## amorphous InGaZnO_x (In/Ga/Zn molar ratio 3/2/1), O atom (bonded to 1 In and 2 Ga at 1.86 to 2.13 Å), defect-free, melt-quenched sample 2
r2SCAN with semicore states results
remark: such values missed their lab check; a learned potential made the glass
quadrupole coupling C_Q of ¹⁷O: 6.30 MHz